First-principles data

formula  case  theory  mode kinetic energy fraction on the defect Be  fraction of the mode's kinetic energy on an N atom 1.70 Å from the defect's Be (largest fraction among 3 such atoms)  fractional contribution to the mode's kinetic energy from the 2nd largest contributor of 3 nitrogen atoms 1.70 Å from the defect's beryllium  fractional contribution to the mode's kinetic energy from the 3rd largest contributor of 3 nitrogen atoms 1.70 Å from the defect's beryllium  tilt of the defect Be atom's oscillation direction away from the c-axis [°]
wurtzite gallium mononitride  Be at an interstitial site neighboring N-site P, charge +2, Cs symmetry, local vibrational mode: the highest of 6  r²SCAN  0.55  0.09  0.07  0.02  83